{"compound": "Cu3Pt2Pd3", "space_group": "Immm", "method": "DFT-r2SCAN", "R(450 nm) [%]": 62, "R(550 nm) [%]": 67, "R(633 nm) [%]": 71, "R(650 nm) [%]": 72}
{"compound": "AlNi2Si3", "space_group": "C2221", "method": "DFT-r2SCAN", "bulk resistivity times mean free path along the axis where the product is largest [×10⁻¹⁶ Ω m²]": 32.5}
{"compound": "CrBiO4", "space_group": "Cmmm", "method": "DFT-HSE06", "computed minimum vertical gap between the valence and conduction bands [eV]": 1.37, "computed band gap with SOC [eV]": 1.24}
{"compound": "C10H8N12O2Zn2", "space_group": "C2/c", "method": "r2SCAN+rVV10", "energy above hull (E_hull) [meV/atom]": 204, "crystal binding energy relative to isolated atoms [eV/atom]": 4.91, "mass per unit volume [g/cm^3]": 2.24}
{"compound": "Sc2Ca2Sb2P", "space_group": "I4/mmm", "method": "r2SCAN+rVV10", "bulk modulus K [GPa]": 58}
{"compound": "V2RhPd6", "space_group": "C2/m", "method": "DFT-r2SCAN", "largest local spin moment inside an integration sphere [Bohr magnetons]": 1.44}
{"compound": "Sc4NSe2S", "space_group": "P2/m", "method": "DFT-r2SCAN", "Drude plasma frequency [eV]": 2.93, "rms band velocity at the Fermi level [×10⁵ m/s]": 3.81, "resistivity–mean free path product (ρλ) [×10⁻¹⁶ Ω m²]": 23.4, "lowest plasma frequency ω_p [eV]": 1.87, "maximum plasma frequency [eV]": 3.34, "ρλ along the most favorable axis [×10⁻¹⁶ Ω m²]": 18.0}
{"compound": "TcSc2Na2O6", "space_group": "C2/m", "method": "r2SCAN shifted to the HSE06 gap", "long-wavelength index of refraction": 1.93, "electronic part of the relative permittivity (ε_el)": 3.74, "refractive index at 589 nm": 1.98, "long-wavelength Δn": 0.187, "refractive-index anisotropy at 589 nm": 0.204, "V-number": 31}